Simulation summary

[ωB97M-V/SMD//B3LYP-D4 with no outer waters] aqueous conversion of [Ru(C10H12N2O8)(H2O)]⁻ (octahedral, doublet, ligand bound by 2 amine N and 3 carboxyl O) to [Ru(C10H12N2O8)(H2O)2]⁻ (octahedral, doublet, ligand bound by 2 amine N and 2 carboxyl O), balanced by liquid water; ligand, in any protonation state: ethylenediaminetetraacetate (remark: not checked against measurements): standard Gibbs energy change at 25 °C = 32.7 kJ/mol
[ωB97M-V/SMD//B3LYP-D4 with no outer waters] the aqueous conversion of [Co(C2O4)(OH)(H2O)3]⁻ (octahedral, quartet, ligand bound by 2 carboxyl O) to [Co(C2O4)(OH)(H2O)2]⁻ (trigonal bipyramidal, quartet, ligand bound by 2 carboxyl O), balanced by liquid water; ligand, in any protonation state: oxalate (remark: not checked against measurements): standard Gibbs energy change at 25 °C = 5.9 kJ/mol
[LC-ωPBE-D3(BJ)/SMD//B3LYP-D4 with no outer waters] the aqueous conversion of [SiO(C2H2O3)(OH)2]²⁻ (tetrahedral, singlet, ligand bound by 1 alcohol O) to [Si(C2H2O3)(OH)4]²⁻ (trigonal bipyramidal, singlet, ligand bound by 1 alcohol O), balanced by liquid water; ligand, in any protonation state: glycolate (remark: not checked against measurements): standard Gibbs energy change at 25 °C = 13.8 kJ/mol
[ωB97M-V/SMD//B3LYP-D4 with no outer waters] aqueous conversion of [Ba(C4H4O6)(H2O)7] (distorted bicapped square antiprismatic, singlet, ligand bound by 2 alcohol OH and 1 carboxyl O, protonated at coordinated alcohol O ×2) to [Ba(C4H4O6)(H2O)5] (dodecahedral, singlet, ligand bound by 2 alcohol OH and 1 carboxyl O, protonated at coordinated alcohol O ×2), balanced by liquid water; ligand, in any protonation state: L-tartrate (remark: not checked against measurements): standard Gibbs energy change at 25 °C = -20.3 kJ/mol
[r2SCAN-D4/SMD//B3LYP-D4 with no outer waters] the aqueous conversion of [AsO2(H3SiO4)(OH)]⁻ (tetrahedral, singlet, ligand bound by 1 O, protonated at O ×3) to [As(H3SiO4)(OH)5]⁻ (octahedral, singlet, ligand bound by 1 O, protonated at O ×3), balanced by liquid water; ligand, in any protonation state: silicate (remark: not checked against measurements): standard Gibbs energy change at 25 °C = 28.7 kJ/mol
[r2SCAN-D4/SMD//B3LYP-D4 with no outer waters] aqueous conversion of [Sb(C4H3O6)(OH)]⁻ (distorted trigonal pyramidal, singlet, ligand bound by 1 alcohol O and 1 carboxyl O, protonated at alcohol O) to [Sb(C4H2O6)(H2O)]⁻ (seesaw, singlet, ligand bound by 2 alcohol O and 1 carboxyl O), balanced by liquid water; ligand, in any protonation state: L-tartrate (remark: not checked against measurements): standard Gibbs energy change at 25 °C = 4.1 kJ/mol
[ωB97M-V/SMD//B3LYP-D4 with no outer waters] aqueous conversion of [MoO(HO2)(O2)2(H2O)]⁻ (roughly pentagonal bipyramidal, singlet, ligand bound by 5 O, protonated at O) to [MoO(HO2)(O2)2]⁻ (pentagonal pyramidal, singlet, ligand bound by 5 O, protonated at O), balanced by liquid water; ligand, in any protonation state: peroxide (remark: not checked against measurements): standard Gibbs energy change at 25 °C = -6.4 kJ/mol
[LC-ωPBE-D3(BJ)/SMD//B3LYP-D4 with no outer waters] aqueous conversion of [TiO(CH4N2O)(OH)2(H2O)2] (distorted octahedral, singlet, ligand bound by 1 carbonyl O) to [Ti(CH4N2O)(OH)4] (trigonal bipyramidal, singlet, ligand bound by 1 carbonyl O), balanced by liquid water; ligand, in any protonation state: urea (remark: not checked against measurements): standard Gibbs energy change at 25 °C = -13.3 kJ/mol
[PBE0-D3(BJ)/SMD//B3LYP-D4 with no outer waters] aqueous conversion of [Ga(C6H4NO2)(H2O)4]²⁺ (octahedral, singlet, ligand bound by 1 carboxyl O and 1 ring N) to [Ga(C6H5NO2)(OH)(H2O)4]²⁺ (octahedral, singlet, ligand bound by 1 carboxyl O, protonated at ring N), balanced by liquid water; ligand, in any protonation state: picolinate (remark: not checked against measurements): standard Gibbs energy change at 25 °C = 23.1 kJ/mol
[PBE0-D3(BJ)/SMD//B3LYP-D4 with no outer waters] aqueous conversion of [Ba(OH)2(H2O)5] (distorted capped trigonal prismatic, singlet) to [Ba(OH)2(H2O)3] (trigonal bipyramidal, singlet), equation balanced using liquid H2O (remark: not checked against measurements): standard Gibbs energy change at 25 °C = 12.5 kJ/mol
[ωB97M-V/SMD//B3LYP-D4 with no outer waters] aqueous conversion of [Ga(HO2)2(H2O)4]⁺ (octahedral, singlet, ligand bound by 2 O, protonated at O ×2) to [Ga(HO2)2(H2O)3]⁺ (trigonal bipyramidal, singlet, ligand bound by 2 O, protonated at O ×2), balanced by liquid water; ligand, in any protonation state: peroxide (remark: not checked against measurements): standard Gibbs energy change at 25 °C = 16.1 kJ/mol
[PBE0-D3(BJ)/SMD//B3LYP-D4 with no outer waters] aqueous conversion of [Ni(C2H7NO)2(H2O)2]²⁺ (octahedral, triplet, ligand bound by 2 alcohol OH and 2 amine N, protonated at coordinated alcohol O ×2) to [Ni(C2H7NO)2(H2O)3]²⁺ (octahedral, triplet, ligand bound by 1 alcohol OH and 2 amine N, protonated at alcohol O and coordinated alcohol O), balanced by liquid water; ligand, in any protonation state: ethanolamine (remark: not checked against measurements): standard Gibbs energy change at 25 °C = 13.4 kJ/mol